Calculated properties

[optB88-vdW//r2SCAN+rVV10] disordered RuO2 adlayer on Ru(0001) with surface OH coverage of 3.8 per nm² (model of native RuOx on Ru), reaction HfCp(OMe)3 → Hf(C5H5)(OMe)2* + OMe* (HfCp(OMe)3 = (cyclopentadienyl)trimethoxohafnium), A = 1.57 nm² per cell (remark: r2SCAN+rVV10 missed its lab check on barriers; includes a change of the surface's moments; includes a rearrangement of the surface; its electronic state is in doubt; one patch of a glass that a learned potential made; the saddle may be that of another motion): activation barrier (from the adsorbed state) = 1.56 eV
[optB88-vdW//r2SCAN+rVV10] clean (10-10) facet of Ru, MoCl5 adsorbed on a full inhibitor layer of (dimethylamino)trimethylsilane (bound by SiMe3(NMe2) → SiC5H14N* + ½ H2; 2.2 per nm²), less one molecule per cell,, A = 0.92 nm² per cell (remark: not checked against measurements; its electronic state is in doubt; r2SCAN+rVV10's magnetism here may be an artefact; the inhibitors move aside, over an unknown barrier): molecular adsorption energy (negative if bound) = -5.82 eV
[rev-vdW-DF2//r2SCAN+rVV10] aminated (001) surface of monoclinic HfO2 with bridging NH2 and OH densities of 3.8 and 3.8 nm⁻², respectively, MoF6 adsorbed, A = 1.06 nm² per cell (remark: not checked against measurements; includes a surface proton's move; the slab has a lower form): molecular adsorption energy (negative if bound) = -0.95 eV
[r2SCAN+rVV10] Si-OH/Ge-H-terminated Si0.5Ge0.5(100), every dimer having OH on its Si and H on its Ge, on alternate sides of the row, MoOCl4 adsorbed, A = 1.22 nm² per cell (remark: an electron probably moves on adsorption; one random arrangement of the alloy): change in the cell's dipole moment on adsorption (positive if its positive end points outward) = -1.32 e Å, zero-point correction to the adsorption energy = 0.01 eV, harmonic entropy of adsorption (250 °C, 1 bar) = -165 J/(mol K)
[transition-state theory on optB88-vdW//r2SCAN+rVV10] Si(100)-(2×1), with one NH2 and one H on each dimer, and every NH2 on the same side of the row, MoCl5 adsorbed on a full inhibitor layer of butanethiol (bound by BuSH + NH2* → C4H9S* + NH3; 3.4 per nm²), less one molecule per cell,, 1.18 nm² cell, gas at 10 Pa (remark: not checked against measurements; with estimated vibrations): log10 of the equilibrium fractional coverage by the intact molecule, ignoring reactions (400 °C) = -4.1
[r2SCAN+rVV10] bare Cu(111), reaction [C2H3O2]* + HfCp(OMe)3 → OMe* + [C2H3O2]Hf(C5H5)(OMe)2* (HfCp(OMe)3 = (cyclopentadienyl)trimethoxohafnium) at a full inhibitor layer of acetic acid (bound by AcOH → C2H3O2* + ½ H2; 6.7 per nm²), less one molecule per cell,, 1.48 nm² cell (remark: not checked against measurements): transition-state energy (relative to the separated reactants) = 0.24 eV, activation barrier (from the adsorbed state) = 1.06 eV, reaction energy (from the separated reactants to the adsorbed products) = -0.79 eV
[transition-state theory on optB88-vdW//r2SCAN+rVV10] amorphous Al2O3 film surface with an areal OH density of 7.2/nm², reaction C8H11O3Si* + H* → C8H12O3Si at a full inhibitor layer of trimethoxy(phenyl)silane (bound by SiPh(OMe)3 + H* → SiC8H11O2* + CH4O; 1.8 per nm²), A = 1.11 nm² per cell (remark: r2SCAN+rVV10 missed its lab check on layers' densities and losses; one patch of a glass that a learned potential made; the slab has a lower form): log10 of the net rate per site in s⁻¹, ignoring competing reactions (150 °C) = -3.9, log10 of the net rate per site in s⁻¹, ignoring competing reactions (250 °C) = 0.8, log10 of the net rate per site in s⁻¹, ignoring competing reactions (350 °C) = 4.0, log10 of the net rate per site in s⁻¹, ignoring competing reactions (450 °C) = 6.3
[transition-state theory on r2SCAN+rVV10] amorphous MoO3 with 4.1 OH per nm² (a model of molybdenum's native oxide), carrying the product of O-H* + MoO2(acac)2 → O-MoO2(acac)* + Hacac, reaction MoO2(acac)* + H2 → MoHO2* + Hacac, 1.46 nm² cell, gas at 10 Pa (remark: not checked against measurements; from a constrained structure, not a true saddle; one patch of a glass that a learned potential made; the precursor's own reaction is doubtful; with estimated vibrations): log10 of the net rate per site in s⁻¹, ignoring competing reactions (150 °C) = -17.6, log10 of the net rate per site in s⁻¹, ignoring competing reactions (250 °C) = -12.7, log10 of the net rate per site in s⁻¹, ignoring competing reactions (350 °C) = -9.5, log10 of the net rate per site in s⁻¹, ignoring competing reactions (450 °C) = -7.1
[transition-state theory on r2SCAN+rVV10] amorphous Ta2O5 film surface with an areal OH density of 4.7/nm², reaction MoCl5 → MoCl4* + Cl* at a full inhibitor layer of acetylacetone (enol) (bound by Hacac + OH* → C5H7O2* + H2O; 3.1 per nm²), less one molecule per cell,, 1.27 nm² periodic slab, gas held at 10 Pa (remark: not checked against measurements; a product has no bond to the surface, and might desorb; from a constrained structure, not a true saddle; one patch of a glass that a learned potential made; other bonds change too; the product can fall back, so it assumes a further step that takes 1 s; the reference layer relaxed to a lower form; the slab has a lower form; with estimated vibrations): log10 of the net rate per site in s⁻¹, ignoring competing reactions (400 °C) = 1.2, log10 of the net rate per site in s⁻¹, ignoring competing reactions (550 °C) = -1.5
[optB88-vdW//r2SCAN+rVV10] clean (110) facet of W, reaction Mo(CO)6 → Mo(CO)5* + CO* at a full inhibitor layer of trimethoxy(phenyl)silane (bound by SiPh(OMe)3 → SiC9H13O3* + ½ H2; 1.3 per nm²), less one molecule per cell,, A = 1.48 nm² per cell (remark: not checked against measurements): reaction energy (from the separated reactants to the adsorbed products) = -4.67 eV
[transition-state theory on rev-vdW-DF2//r2SCAN+rVV10] β-Si3N4(0001) with 6.0 OH and 6.0 NH per nm², carrying the product of O-H* + Mo(PhEt)2 → O-Mo(PhEt)(PhEt·H)*, reaction Mo(PhEt)(PhEt·H)* + H2 → Mo(PhEt·H)(H2)* + PhEt (with the co-reactant's H-H bond parted), 1.50 nm² periodic slab, gas held at 10 Pa (remark: not checked against measurements; a lower path may exist; from a constrained structure, not a true saddle; the products lie above the transition state; the reference surface relaxed to a lower form; the slab has a lower form; the surface rearranged as it relaxed; with estimated vibrations): log10 of the rate constant of the reaction from the adsorbed state in s⁻¹ (250 °C) = -0.3
[rev-vdW-DF2//r2SCAN+rVV10] pristine (100) surface of TiC, Mo(CO)6 adsorbed, A = 1.21 nm² per cell (remark: not checked against measurements): molecular adsorption energy (negative if bound) = -1.18 eV
[transition-state theory on ωB97M-V//r2SCAN+rVV10] (0001)-oriented hexagonal La2O3 with a hydroxyl-terminated surface carrying 10.0 OH sites per nm², tetrakis(dimethylamido)hafnium adsorbed, A = 1.20 nm² per cell (remark: not checked against measurements; includes a rearrangement of the surface; the slab has a lower form; the surface has many forms, and lower ones may exist): Arrhenius activation energy of molecular desorption (250 °C) = 2.06 eV, log10 of the rate constant of molecular desorption in s⁻¹ (150 °C) = 0.3, log10 of the rate constant of molecular desorption in s⁻¹ (250 °C) = 5.0, log10 of the rate constant of molecular desorption in s⁻¹ (350 °C) = 8.2, log10 of the rate constant of molecular desorption in s⁻¹ (450 °C) = 10.4
[r2SCAN+rVV10] NiSi(010) (bare, space group Pnma, shortest axis b), reaction Ru(EtCp)2 → C14H17Ru* + H* (by C-H scission; Ru(EtCp)2 = bis(ethylcyclopentadienyl)ruthenium) at a full inhibitor layer of aniline (bound by aniline → C6H6N* + H*; 2.7 per nm²), less one molecule per cell,, A = 1.13 nm² per cell (remark: not checked against measurements; crowded by its periodic images; the slab has a lower form): activation barrier (from the adsorbed state) = 1.39 eV
[transition-state theory on optB88-vdW//r2SCAN+rVV10] native cobalt oxide, modelled as wurtzite CoO(0001) with 5.7 bridging OH/nm², reaction O-H* + Hf(NMe2)4 → O-Hf(NMe2)3* + HNMe2 (Hf(NMe2)4 = tetrakis(dimethylamido)hafnium) at a full inhibitor layer of bis(dimethylamino)dimethylsilane (bound by SiMe2(NMe2)2 + H* → SiC4H12N* + C2H7N; 2.8 per nm²), 1.40 nm² periodic slab, gas held at 10 Pa (remark: not checked against measurements; from a constrained structure, not a true saddle; this method nearly closes the oxide's gap; with estimated vibrations): log10 of the rate constant of the reaction from the adsorbed state in s⁻¹ (250 °C) = -46.9
[optB88-vdW//r2SCAN+rVV10] amorphous SiO2 film surface with an areal OH density of 4.1/nm², reaction O-H* + AlH3(NMe3) → O-AlH2(NMe3)* + H2 (AlH3(NMe3) = trihydrido(trimethylamine)aluminium) at a full inhibitor layer of (dimethylamino)trimethylsilane (bound by SiMe3(NMe2) + H* → SiC3H9* + C2H7N; 2.8 per nm²), A = 1.45 nm² per cell (remark: not checked against measurements; one patch of a glass that a learned potential made; the slab has a lower form): transition-state energy (relative to the separated reactants) = 0.61 eV, activation barrier (from the adsorbed state) = 1.21 eV, shift of the transition-state energy by the inhibitor (inhibited less uninhibited surface, each at its best site) = 1.51 eV, reaction energy (from the separated reactants to the adsorbed products) = -0.99 eV, reaction energy (from the separated reactants to the separated products) = -0.85 eV
[transition-state theory on optB88-vdW//r2SCAN+rVV10] AlN(0001), with NH2 on three in four of the top Al atoms and NH3 on the rest, carrying the product of N-H* + Ru(dmpd)2 → N-Ru(dmpd)* + Hdmpd, reaction Ru(dmpd)* + H2 → RuH* + Hdmpd, 1.00 nm² periodic slab, gas held at 10 Pa (remark: not checked against measurements; the polar slab has an unscreened field; the precursor's own reaction is doubtful; the reference surface relaxed to a lower form; the saddle may be that of another motion): Arrhenius activation energy of the reaction from the adsorbed state (250 °C) = 1.37 eV, log10 of the rate constant of the reaction from the adsorbed state in s⁻¹ (250 °C) = -0.7, log10 of the reverse rate constant in s⁻¹ (250 °C) = 8.4, log10 of the forward rate per site in s⁻¹, ignoring the reverse reaction (250 °C) = -7.1
[transition-state theory on optB88-vdW//r2SCAN+rVV10] clean (110) facet of Mo, reaction Si(OH)(OtBu)3 → Si(OtBu)3* + OH* (Si(OH)(OtBu)3 = tris(tert-butoxy)(hydroxy)silane) at a full inhibitor layer of aniline (bound by aniline → C6H6N* + ½ H2; 2.6 per nm²), less one molecule per cell,, 1.54 nm² periodic slab, gas held at 10 Pa (remark: not checked against measurements; from a constrained structure, not a true saddle; the product can fall back, so it assumes a further step that takes 1 s; with estimated vibrations): log10 of the net rate per site in s⁻¹, ignoring competing reactions (150 °C) = -7.7, log10 of the net rate per site in s⁻¹, ignoring competing reactions (250 °C) = -6.0, log10 of the net rate per site in s⁻¹, ignoring competing reactions (350 °C) = -7.6
[r2SCAN+rVV10] amorphous InGaZnO4 film surface with an areal OH density of 6.9/nm², reaction HfCp(NMe2)3 → Hf(C5H5)(NMe2)2* + NMe2* (with further changes of bonds; HfCp(NMe2)3 = (cyclopentadienyl)tris(dimethylamido)hafnium), A = 1.16 nm² per cell (remark: not checked against measurements; one patch of a glass that a learned potential made; other bonds change too; the slab has a lower form): reaction energy (from the separated reactants to the adsorbed products) = -1.42 eV
[transition-state theory on r2SCAN+rVV10] hydroxylated rutile SnO2(110) (4.7 terminal and 4.7 bridging OH per nm²), reaction O-H* + HfCp(NMe2)3 → O-Hf(C5H5)(NMe2)2* + HNMe2 (HfCp(NMe2)3 = (cyclopentadienyl)tris(dimethylamido)hafnium), 1.29 nm² periodic slab, gas held at 10 Pa (remark: this method missed its lab check on sticking probabilities; an electron probably moves on adsorption; an upper limit; no saddle was found; sensitive to the slab's thickness): log10 of the net rate per site in s⁻¹, ignoring competing reactions (150 °C) = 4.1, log10 of the net rate per site in s⁻¹, ignoring competing reactions (250 °C) = 4.1, log10 of the net rate per site in s⁻¹, ignoring competing reactions (350 °C) = 4.0, log10 of the net rate per site in s⁻¹, ignoring competing reactions (450 °C) = 4.0
[r2SCAN+rVV10] TiN(111), with a full layer of O in the places of the next N, and H on one O in three, tricarbonyl(2,3-dimethylbutadiene)ruthenium adsorbed, 0.93 nm² cell: shortest distance from the molecule's C to the surface's H = 2.24 Å, net Bader charge of the adsorbed molecule = 0.03 e
[transition-state theory on r2SCAN+rVV10] bare Co(0001), tetraisopropoxohafnium adsorbed, 1.47 nm² cell, gas at 10 Pa: log10 of the equilibrium fractional coverage by the intact molecule, ignoring reactions (250 °C) = 0.0
[transition-state theory on rev-vdW-DF2//r2SCAN+rVV10] hydroxyl-covered wurtzite ZnO(0001) (bridging OH coverage 5.6 nm⁻²), tetrakis(ethylmethylamido)hafnium adsorbed, A = 1.08 nm² per cell (remark: not checked against measurements; includes a rearrangement of the surface; the polar slab has an unscreened field): Arrhenius activation energy of molecular desorption (250 °C) = 2.62 eV, log10 of the rate constant of molecular desorption in s⁻¹ (150 °C) = -6.3, log10 of the rate constant of molecular desorption in s⁻¹ (250 °C) = -0.3, log10 of the rate constant of molecular desorption in s⁻¹ (350 °C) = 3.7, log10 of the rate constant of molecular desorption in s⁻¹ (450 °C) = 6.6
[optB88-vdW//r2SCAN+rVV10] clean tungsten-terminated WC(0001), reaction MoO2Cl2 → MoOCl* + O* + Cl* (in which further bonds part too), A = 0.88 nm² per cell (remark: r2SCAN+rVV10 missed its lab check on barriers; a bond of the adsorbed molecule is much longer than in the gas; a lower path may exist; a lower, reacted state exists; a structure isn't fully relaxed; other bonds change too): activation barrier (from the adsorbed state) = 1.00 eV